Calculated properties

crystal  symmetry  case  theory  result
In$_2$Al$_4$Sb$_3$As$_3$  P3m1  -  HSE06  formation energy -0.32 eV/atom
hafnium niobium oxide HfNb$_2$O$_7$  Pa-3  at 4 GPa  r²SCAN  lowest optical phonon at the zone centre (negative if imaginary) -25.15 cm⁻¹; mean electronic relative permittivity 3.503; long-wavelength refractive index (mean over directions) 1.872; birefringence (extraordinary less ordinary index) 0.000
calcium vanadium iodide Ca$_2$VI$_6$  P-31m  -  rVV10  computed band gap 1.42 eV
Mo$_2$Ru intermetallic  Cmme  -  HSE06  density of states within about 0.2 eV of the Fermi level 0.665 states/eV per atom
MnCuGa intermetallic  P6$_3$/mmc  -  PBEsol+DMFT  largest lasting moment of a d shell in the paramagnet 3.283 μB; largest instantaneous moment of a d shell 3.487 μB
RbHS  Cmcm  +1% equibiaxial strain in (001)  LDA  computed smallest direct gap 2.883 eV
sodium cesium niobium oxide Na$_2$CsNbO$_4$  I-42m  -2% equibiaxial strain in (001)  PET-OMAD-S (machine-learned potential)  energy relative to the unstrained cell 3.716 meV/atom; mean in-plane stress, positive in tension -1.636 GPa
Cu3In  Pm-3m  -  r²SCAN+rVV10  density of states within about 0.2 eV of the Fermi level 0.278 states/eV per atom; mean Fermi velocity 11.83 10⁵ m/s